{"compound": "InAs", "space_group": "F-43m", "system": "antiphase boundary on (110), after sliding sideways from the ideal structure, under 3% compressive strain along the plane's normal, counting the work against that constant stress, repeated every 30 Å", "method": "TASK on r²SCAN geometries", "remark": "not checked against measurements", "calculated energy gap Eg of the pristine crystal (no fault) [eV]": 0.701}
{"compound": "boron arsenide", "space_group": "F-43m", "system": "intrinsic stacking fault (ISF) on (111), under 3% compressive strain along the plane's normal, counting the work against that constant stress, repeated every 46 Å", "method": "HSE06 on r²SCAN geometries", "remark": "not checked against measurements", "calculated energy gap Eg of the pristine crystal (no fault) [eV]": 1.592}
{"compound": "BeO", "space_group": "P63mc", "system": "inversion domain boundary of the type IDB* on (10-10), under 3% compressive strain along the plane's normal, counting the work against that constant stress, repeated every 30 Å", "method": "HSE06 on r²SCAN geometries", "remark": "not checked against measurements", "calculated energy gap Eg of the pristine crystal (no fault) [eV]": 9.790}
{"compound": "zinc sulfide", "space_group": "F-43m", "system": "intrinsic stacking fault (ISF) on (111), under 2% compressive biaxial strain in the plane, repeated every 44 Å", "method": "TASK on r²SCAN geometries", "remark": "not checked against measurements", "calculated energy gap Eg of the pristine crystal (no fault) [eV]": 3.908}
{"compound": "germanium", "space_group": "Fd-3m", "system": "(111) lamella of four hexagonal-stacked layers, both faces together, repeated every 53 Å", "method": "TASK on r²SCAN geometries", "remark": "not checked against measurements", "calculated energy gap Eg of the pristine crystal (no fault) [eV]": 0.812}
{"compound": "indium nitride", "space_group": "P6_3mc", "system": "inversion boundary (IDB* model) with (10-10) boundary plane, under 3% tensile strain along the plane's normal, counting the work against that constant stress, repeated every 32 Å", "method": "HSE06 on r²SCAN geometries", "remark": "not checked against measurements", "calculated energy gap Eg of the pristine crystal (no fault) [eV]": 0.519}
{"compound": "silicon carbide", "space_group": "F-43m", "system": "CTB on (111), a rotation twin, repeated every 35 Å", "method": "r2SCAN", "remark": "not checked against measurements", "calculated energy gap Eg of the pristine crystal (no fault) [eV]": 1.723}
{"compound": "CdSe", "space_group": "P63mc", "system": "I1 stacking fault on (0001), repeated every 53 Å", "method": "TASK on r²SCAN geometries", "remark": "not checked against measurements", "calculated energy gap Eg of the pristine crystal (no fault) [eV]": 2.112}
{"compound": "ZnSe", "space_group": "F-43m", "system": "intrinsic stacking fault on (111), under 2% tensile biaxial strain in the plane, repeated every 45 Å", "method": "HSE06 on r²SCAN geometries", "remark": "not checked against measurements", "calculated energy gap Eg of the pristine crystal (no fault) [eV]": 2.171}
{"compound": "aluminum arsenide", "space_group": "F-43m", "system": "(110) antiphase boundary, after sliding sideways from the ideal structure, under 3% compressive strain along the plane's normal, counting the work against that constant stress, repeated every 30 Å", "method": "TASK on r²SCAN geometries", "remark": "not checked against measurements", "calculated energy gap Eg of the pristine crystal (no fault) [eV]": 2.181}
{"compound": "gallium nitride", "space_group": "F-43m", "system": "(111) ESF, repeated every 49 Å", "method": "HSE06 on r²SCAN geometries", "calculated energy gap Eg of the pristine crystal (no fault) [eV]": 3.017}
{"compound": "boron nitride", "space_group": "F-43m", "system": "intrinsic stacking fault (ISF) on (111), under 2% tensile biaxial strain in the plane, repeated every 48 Å", "method": "HSE06 on r²SCAN geometries", "remark": "not checked against measurements", "calculated energy gap Eg of the pristine crystal (no fault) [eV]": 5.694}
{"compound": "aluminum nitride", "space_group": "P6_3mc", "system": "(0001) ESF, repeated every 52 Å", "method": "TASK on r²SCAN geometries", "remark": "not checked against measurements", "calculated energy gap Eg of the pristine crystal (no fault) [eV]": 5.904}
{"compound": "indium phosphide", "space_group": "F-43m", "system": "intrinsic stacking fault (ISF) on (111), under 2% compressive biaxial strain in the plane, repeated every 48 Å", "method": "HSE06 on r²SCAN geometries", "remark": "not checked against measurements", "calculated energy gap Eg of the pristine crystal (no fault) [eV]": 1.414}
{"compound": "boron phosphide", "space_group": "F-43m", "system": "(112) antiphase boundary, mean of two inequivalent boundaries, repeated every 30 Å", "method": "TASK on r²SCAN geometries", "remark": "not checked against measurements", "calculated energy gap Eg of the pristine crystal (no fault) [eV]": 1.479}
{"compound": "silicon", "space_group": "Fd-3m", "system": "intrinsic stacking fault (ISF) on (111), repeated every 44 Å", "method": "HSE06 on r²SCAN geometries", "calculated energy gap Eg of the pristine crystal (no fault) [eV]": 1.139}